formula	space group	case	functional	bulk modulus B [GPa]
ordered Li2Se0.5S0.5	R-3m	1/1 superlattice	PBEsol	39